Simulation summary

DFT-PBEsol predicts that HoMn2 [Fd-3m] (remark: doubtful) has a magnetic moment of 1.0 Bohr magnetons per atom. In the lab, HoMn2 (C15, Fd-3m) shows a saturation moment per atom of 2.13 μB (4.2 K, extrapolated to infinite field, magnetization).
OFR2 predicts that Fe9Se8 [Fm-3m] (remark: doubtful) has a magnetic moment of 0.9 Bohr magnetons per atom.
LDA (VWN) gives Cs2KVF6 [Fm-3m] a magnetic moment of 0.2 Bohr magnetons per atom.
LAK predicts that Cs2NaVI6 [P-3m1] has a magnetic moment of 0.2 Bohr magnetons per atom.
DFT-PBEsol predicts that Rb3NiO2 [P4_2/mnm] (+1.5% uniaxial strain along [110]) has a magnetic moment of 0.2 Bohr magnetons per atom.
DFT (r2SCAN) gives UCd [P4/mmm] a magnetic moment of 1.0 Bohr magnetons per atom.
DFT-PBEsol gives Co8Fe4GaSi3 [Pm-3m] a magnetic moment of 1.3 Bohr magnetons per atom.
r²SCAN0 predicts that FeTeCl7 [P1] has a magnetic moment of 0.6 Bohr magnetons per atom.
mBEEF predicts that Hf2Fe2RhPdAl2 [P-4m2] has a magnetic moment of 0.1 Bohr magnetons per atom.
DFT (r2SCAN) predicts that Ti2TaV3C4 [P-3m1] (at 12 GPa) has a magnetic moment of 0.2 Bohr magnetons per atom.
hybrid DFT (HSE06) gives GdVO4 [I41/amd] (-2.4% uniaxial strain along [001], other dimensions held) a magnetic moment of 1.2 Bohr magnetons per atom.
r²SCAN+SOC gives Co3In2 [P-3m1] a magnetic moment of 1.0 Bohr magnetons per atom.
hybrid DFT (HSE06) predicts that Mo2VTe6 [C2/m] has a magnetic moment of 0.2 Bohr magnetons per atom.
WC predicts that Co2CrGaO6 [R3] (-1.6% biaxial strain in the (0001) plane) has a magnetic moment of 0.3 Bohr magnetons per atom.
DFT (r2SCAN) predicts that ordered Mg1.5Zn0.5VO4 [R-3m] has a magnetic moment of 0.1 Bohr magnetons per atom.
PBEsol+SOC predicts that MnCr6Al6 [Immm] (on the lattice of MnCr6Ga6) (remark: doubtful) has a magnetic moment of 0.3 Bohr magnetons per atom.
DFT-PBEsol predicts that brownmillerite Sr2Fe2O5 [Pbcm] (+1.6% uniaxial strain along [010], other dimensions held) has a magnetic moment of 0.9 Bohr magnetons per atom.
PBEsol+SOC gives Rb2NaSmCl6 [Fm-3m] a magnetic moment of 0.5 Bohr magnetons per atom.
DFT (r2SCAN) predicts that ordered MnSe0.2Te0.8 [I-4m2] (remark: not the ground state) has a magnetic moment of 2.5 Bohr magnetons per atom.
DFT (LDA) predicts that W2Fe3As [P6_3/mmc] (spins 120° order) has a magnetic moment of 0.0 Bohr magnetons per atom.
MGGAC predicts that ScNi2TaO6 [R3] has a magnetic moment of 0.0 Bohr magnetons per atom.
DFT-PBEsol predicts that RbMnVF6 [P312] (on the lattice of KMnVF6) has a magnetic moment of 0.8 Bohr magnetons per atom.
DFT (r2SCAN) predicts that Fe4Co2PtNi3 [Amm2] (at 12 GPa) has a magnetic moment of 1.7 Bohr magnetons per atom.
BLYP predicts that Rb2MnBr4 [Fmmm] (-1% uniaxial strain along [001]) has a magnetic moment of 0.0 Bohr magnetons per atom.